DFT results

- amorphous InGaZnO4, In atom (neighbours O at 2.05, 2.07, 2.13, 2.29 and 2.45 Å; nearest metal Zn at 3.17 Å; 2.66 Å from the defect) at an O vacancy holding two H (charge +1; as two H on metals; the missing O was bonded to 1 Ga and 3 Zn; nearest metals Zn at 1.8 Å, Zn at 1.9 Å, Zn at 2.6 Å, Ga at 3.1 Å and In at 3.4 Å): LAK on r2SCAN geometries (remark: a learned potential made the glass; the structure isn't a minimum in HSE06; the isotropic part lacks core polarization; this form is never the stable one in HSE06) isotropic ¹¹⁵In HFCC -80.7 MHz, smallest-magnitude eigenvalue of the In-115 hyperfine matrix -78.2 MHz, intermediate-magnitude principal value of the ¹¹⁵In hyperfine tensor -81.2 MHz, principal hyperfine parameter A_ii of ¹¹⁵In (largest in magnitude) -82.6 MHz
- monoclinic hafnium oxide, substitutional P impurity at the O site (P_{O}), O site with 3 Hf ligands, mean bond length 2.08 Å, net spin moment 1 μB when the charge is +2 and 0 μB when it is +1, metastable geometry at charge +1: DD-r2SCAN (remark: it has rearranged away from the named sites; one charge is never the lowest (negative U); the host also self-traps holes; such barriers missed their lab check, and real ones can be far lower) Marcus barrier for hole capture in charge state +1 1.11 eV
- α-quartz SiO2 (P3221), As on Si's site next to a vacancy of O, charge 0, spin 1/2, about C1 symmetry, nucleus: O with 2 Si at 1.62 Å, 1.62 Å from the atom with the most spin, the lower in isotropic coupling's size of 2 such: PBEsol on HSE06 geometries isotropic hyperfine parameter a for ¹⁷O -50.3 MHz, ¹⁷O anisotropic HFCC A_aniso (A∥ = A_iso + 2A_aniso) -8.87 MHz, ¹⁷O quadrupolar coupling constant C_Q -4.94 MHz, local spin population from Voronoi analysis 0.058 electrons
- reaction Ru(PhEt)* → Ru* + PhEt* on Ru(10-15), PhEt: ethylbenzene: RPBE//rev-vdW-DF2 (remark: this method puts whole depositions too far uphill) reaction energy with each species adsorbed separately 0.17 eV
- bare Mo(110), surface Mo atom (bonded to 10 Mo, and to O of the adsorbate; 0.1 Å above the adsorbate-free surface's top heavy atom) beside intact adsorbed RuCpEt(CO)2, coverage 0.89 per nm²: r2SCAN+rVV10 shortest Mo–Mo bond 2.66 Å, length of the longest molybdenum–molybdenum bond 3.21 Å, d(Mo–O_ads) 2.25 Å